Calculated properties

Compound & System & Theory & Remark & Result \\
\hline
B substituted at the Ru position in non-crystalline Ru$_{80}$P$_{20}$ & site average & DFT-r2SCAN & not checked against measurements; a learned potential made the glass; some hops differ from the host atom's; sites were chosen for an easy hop of the host's atom & binding energy to a neighbouring Ru vacancy (positive if they attract) 0.04 eV \\
Ga on Ru's site in amorphous Ru50Zr50 & mean over sites & PBEsol on r2SCAN geometries & not checked against measurements; a learned potential made the glass; some hops differ from the host atom's; sites were chosen for an easy hop of the host's atom & binding energy to a neighbouring Ru vacancy (positive if they attract) -0.09 eV \\
Pt substituted at the Ru position in non-crystalline Ru$_{72}$B$_{28}$ & site average & PBEsol on r2SCAN geometries & not checked against measurements; a learned potential made the glass; some hops differ from the host atom's; sites were chosen for an easy hop of the host's atom & binding energy to a neighbouring Ru vacancy (positive if they attract) 0.30 eV \\
Bi substituted at the Ru position in non-crystalline Ru$_{72}$B$_{28}$ & site average & DFT-r2SCAN & not checked against measurements; a learned potential made the glass; some hops differ from the host atom's; sites were chosen for an easy hop of the host's atom & binding energy to a neighbouring Ru vacancy (positive if they attract) 0.95 eV \\
Mg on Ru's site in amorphous Ru50Ti50 & mean over sites & DFT-r2SCAN & not checked against measurements; a learned potential made the glass; sites were chosen for an easy hop of the host's atom & binding energy to a neighbouring Ru vacancy (positive if they attract) -0.16 eV \\
Hf on Ru's site in amorphous Ru72B28 & mean over sites & PBEsol on r2SCAN geometries & not checked against measurements; a learned potential made the glass; some hops differ from the host atom's; only 1 site gave a value; sites were chosen for an easy hop of the host's atom & binding energy to a neighbouring Ru vacancy (positive if they attract) 0.22 eV \\
Sb substituted at the Ru position in non-crystalline Ru$_{50}$Ta$_{50}$ & site average & DFT-r2SCAN & not checked against measurements; a learned potential made the glass; only 1 site gave a value; sites were chosen for an easy hop of the host's atom & binding energy to a neighbouring Ru vacancy (positive if they attract) 0.49 eV; barrier to hop into a neighbouring Ru vacancy 0.94 eV \\
In substituted at the Ru position in non-crystalline Ru$_{70}$Ta$_{30}$ & site average & PBEsol on r2SCAN geometries & not checked against measurements; a learned potential made the glass; only 2 sites gave a value; sites were chosen for an easy hop of the host's atom & binding energy to a neighbouring Ru vacancy (positive if they attract) 0.72 eV; barrier to hop into a neighbouring Ru vacancy 0.15 eV \\